Calculated properties

Ba₃NbO₆ (barium niobium oxide) (P1, No. 1); HSE; calculated minimum direct energy gap 2.41 eV; calculated band gap including spin-orbit coupling 2.38 eV
Ta2IrB2 (P4/mbm), (211) surface; r²SCAN; specific surface energy 2.90 J/m2
Ni-Cu-Ga-Al compound NiCuGaAl (F4̄3m, No. 216); r²SCAN; formation energy per atom -0.32 eV per atom
Cu6In7N8 (P-4m2); a learned potential, on a structure that the potential relaxed and DFT didn't; V_MLIP (MLIP-relaxed geometry, not DFT-relaxed) 14.00 Å3/atom; MLIP formation energy (MLIP-relaxed structure, no DFT relaxation) 0.140 eV per atom; MLIP energy above competing phases (MLIP-relaxed structure, no DFT relaxation) 195 meV atom⁻¹
Th₃PaC₄ (thorium protactinium carbide) (I4/mmm, No. 139); GGA-PBEsol; net spin moment 0.00 μ_B/atom
Al₃₂O₄₇ (aluminum oxide) (C2, No. 5), wavelength: 193, thickness: 2000, diameter: 50, bias: 3, gap: HSE06, bands: semilocal; HSE06, without spin-orbit coupling; calculated absorber energy bandgap (E_g) in the photodiode 4.84 eV
RbGaSb₄ (rubidium gallium antimonide) (Pnma, No. 62), temperature: 300; r2SCAN+rVV10; lattice thermal conductivity κ_L in the c direction at 300 K from the phonon BTE with the r2SCAN functional 0.76 W/(m K)
Pb₂La₂O₇ (lead lanthanum oxide) (Fd3̄m, No. 227); r²SCAN; volume per atom 15.2 Å3/atom